{"formula": "Sr3CoNbN4", "sg": "No. 111", "xc": "r2SCAN meta-GGA", "remark": "the magnetic order is undecided", "max. atomic moment [μ_B]": 1.71, "volume magnetization μ_0M [T]": 0.14, "abs((N_↑ − N_↓)/(N_↑ + N_↓)) at E_F [%]": 66, "FM stabilisation energy against the most favourable competing order [meV per magnetic atom]": 0.0}